Calculated properties

crystal & symmetry & case & method & remark & result \\
\hline
hexagonal lanthana & - & Mg diffusing interstitially, +2 charge state & HSE06 & - & ΔE_m for migration in the (0 0 1) plane 0.65 eV \\
Al2O3 & R-3c & C migration by the vacancy mechanism, corundum, on O's site, paired with a vacancy of O, charge -2 & r2SCAN & only the highest hops were relaxed with spin polarisation & migration energy along at least the [2 2̄ 1] direction 4.79 eV \\
orthorhombic disilicon dinitride oxide & - & F–vacancy pair moving on the N sublattice, +3 charge state & HSE06 & In r2SCAN the search met a form with two or more host atoms on other elements' sites, 2.5 eV under the path's top; Of the many placings with an O atom on a site of N, only 15 close ones were among the starts; A path along [0 1 0] comes close, and with spin polarisation could be as low, so travel needn't be confined to one direction & barrier to migration in the [0 0 1] direction 5.25 eV; energy at the top of the highest solute-atom jump 5.25 eV \\
GaP (gallium phosphide) & - & La diffusing interstitially, +3 charge state & HSE06 & - & 3D migration barrier 0.68 eV \\
3C-silicon carbide & - & N–vacancy pair moving on the Si sublattice, -1 charge state, unpaired electrons: 2 & r2SCAN & - & 3D migration barrier 6.10 eV; energy at the top of the highest solute-atom jump 6.10 eV \\
wurtzite beryllium oxide & - & S–vacancy pair moving on the O sublattice, neutral & r2SCAN & only the highest hops were relaxed with spin polarisation & migration energy along at least the [1 2 0] direction 5.00 eV \\
C & Fd-3m & F migration by the interstitial mechanism, diamond-cubic, charge +1 & r2SCAN & only the highest hops were relaxed with spin polarisation; At the saddle of hop 2 the triplet is lower still, by 0.04 eV, so the defect may change its spin there & migration energy along at least the [0 1 0] direction 3.35 eV \\
α-quartz germania & - & Hf diffusing interstitially, +2 charge state & r2SCAN & only the highest hops were relaxed with spin polarisation & migration energy along at least the [0 0 1] direction 2.10 eV \\
orthorhombic Nb₂B₃ & Cmcm & B diffusing interstitially, path: the easiest & r2SCAN on a learned potential's paths & - & E_m 1.68 eV \\